We ran PBEsol on ordered Zr0.5Ti0.5Re2 (P6_3mc, no. 186) and found that its heat of formation is -0.26 eV atom⁻¹.
We ran PBEsol on an Al substitutional on Si (AlSi) in zinc-blende Si0.5Ge0.5 (1 in 16) and found that its lattice constant a is 5.568 angstrom, its average bond length at the dopant site (4 nearest neighbors) is 2.454 angstrom and its per-atom volume change ΔV/V0 is 0.625 %.
We ran PBE on a neutral Al vacancy (site 2 of 3) in GaAl3O6 (Cm) (30-atom cell, from the pure elements) and found that its defect formation energy is 12.02 eV.
When As substituting for C (next to 1 Si and 3 Ti) in TiSiC2 (P3m1) (under -1.5% of biaxial strain in the (0001) plane (on the ordered crystal's own axes), 1 in 16) is calculated with B3LYP (remark: doubtful), the total spin magnetic moment of the cell is 0.500 μ_B and the highest spin magnetic moment among all atomic sites is 0.116 μ_B.